Simulation summary

Within r²SCAN+SOC, SnPb5Si2 (Amm2) is found to have a DOS within ~0.2 eV of E_F of 0.129 states/eV per atom. Zn₂As₂O₇ (C2/m, monoclinic) (at 15 GPa) was studied in DFT (PBEsol) (remark: without LO-TO splitting), where its top zone-centre optical mode equals 1023 cm⁻¹. Within PBEsol+DMFT, CoCuW₂P₄ (P3̄m1, trigonal) is found to have a theoretical band gap of 0.00 eV. Within DFT (PBEsol), ZrNbV2N4 (Pmm2) is found to have a minimum optical phonon frequency ω_min at the Γ point (imaginary modes negative) of 185.3 cm⁻¹, a λ_e-ph of 0.369 and an average distance an electron travels between collisions at 300 K of 4.310 nm. Within DFT (PBEsol), K₂SnTaO₆ (Fm3̄m, cubic) is found to have a theoretical band gap of 0.00 eV. rock-salt BaO (Fm3̄m, cubic) was studied in DFT (LDA), where its Voigt–Reuss–Hill shear modulus equals 40.72 GPa, its Hill-averaged Young's modulus equals 105.6 GPa, its C11 equals 156.2 GPa, its C12 equals 51.38 GPa and its C44 equals 34.36 GPa. In experiments on it, the shear modulus is 35.55 GPa (rock salt, single crystal, 298 K, Hill average from single-crystal constants, ultrasonic pulse), the C11 is 125.7 GPa (single crystal, 293 K, ultrasonic), the C12 is 50.03 GPa (rock salt, 298 K) and the C44 is 34.4 GPa (cubic, single crystal, 298 K). Within PET-OMat-S (machine-learned potential), SnGe (R3̄m, rhombohedral) ((0001)-plane biaxial strain: -2%) is found to have a cell volume per atom of 29.6 A^3/atom. ZnGa₂PbN₄ (Pmm2, orthorhombic) was studied in DFT (r2SCAN), where its mass per unit volume equals 7.504 g/cm3, its average nearest-neighbour interatomic distance equals 1.984 Å, its a-axis lattice constant equals 3.321 Å, its b-axis length equals 6.632 Å, its c lattice constant equals 4.702 Å and its ⟨d⟩ from the Pb site to its 4 NNs equals 2.174 Å.